Simulation summary

formula, space group, system, functional, remark, result
Sr3Ga2SnPb, Imm2, -, r2SCAN meta-GGA, -, volume 31 Å³/atom
Cs2AgCl7, "I4/mmm, No. 139", [001] axis strained uniaxially by +1.6%, HSE06 hybrid DFT, -, computed band gap 1.8 eV
Mg2Sb2SeS3I2, "Cm, No. 8", -, r2SCAN meta-GGA, -, density 4.540 g/cm³; mean distance to the nearest neighbour 2.618 Å; lattice constant a 13.41 Å; lattice constant b 3.981 Å; lattice constant c 9.898 Å; β of the conventional cell 93.14 °
WMoSn, "I4/mmm, No. 139", -, DFT (PBEsol), -, formation energy 0.0 eV/atom
Fr2CsCuF6, Fm-3m, -, DFT-LDA, doubtful, mean electron effective mass 1.62 m_e
BaCa2Sb2, "P-3m1, No. 164", -, DFT (PBEsol), -, volume 38 Å³/atom
LiCdPSe4, "I-4, No. 82", -, BEEF-vdW, doubtful, mean electron effective mass 1.48 m_e
In4AlNSb4, "R3m, No. 160", -, PET-OMat-S (machine-learned potential), -, formation energy 0.1 eV/atom
YCuSe2, "R-3m, No. 166", -, rev-vdW-DF2, without LO-TO splitting, highest zone-center phonon frequency 302 cm-1
Cd2Mg2SSe3, P3m1, -, DFT (PBEsol), -, elastic constant C13 38.05 GPa; elastic constant C33 78.72 GPa; elastic constant C44 13.68 GPa; Poisson's ratio (Hill average) 0.366; longitudinal speed of sound in a polycrystal 4.113 km/s; transverse speed of sound in a polycrystal 1.888 km/s
PbSi2Ge3, "P3m1, No. 156", -, LAK, -, volume 26 Å³/atom
RhPt2Sn2, "P-3m1, No. 164", -, AM05, -, formation energy -0.3 eV/atom
HfTi2Ga, Pmmm, -, DFT (PBEsol), -, "density of states within about 0.2 eV of the Fermi level 1.195 states/eV per atom; mean Fermi velocity 2.608 10⁵ m/s; shear modulus (Hill average) 52.03 GPa; Young's modulus (Hill average) 136.1 GPa; Drude plasma energy (mean over directions) 4.368 eV; resistivity times mean free path, ρλ (mean over directions) 9.077 10⁻¹⁶ Ω m²"
LiLa2AuO2Te2, P-4m2, -, r2SCAN meta-GGA, without LO-TO splitting, highest zone-center phonon frequency 408 cm-1
Ba2HfS2Se2, "I4/mmm, No. 139", "ε_biax = +2.4% in the (001) plane, all other strains zero", rVV10+SOC, -, lowest optical phonon at the zone centre (negative if imaginary) 49.15 cm⁻¹
SnGeTe4, P-42c, -, HISS, doubtful: it relaxed to a cell whose proportions differ from the given one's by over 8%, computed band gap 0.8 eV